Simulation summary

| formula | symmetry | system | theory | energy quantum of the softest of the three localised carbon vibrations with the host held fixed [meV] | energy quantum of the second-highest of the three localised carbon vibrations with the host held fixed [meV] | ħω_max of the three C modes (fixed host) [meV] |
|---|---|---|---|---|---|---|
| cubic Mo3Al | Pm-3n, no. 223 | C at a vacancy trap on the Al sublattice, C in 6-fold Mo coordination | r2SCAN meta-GGA | 31 | 31 | 35 |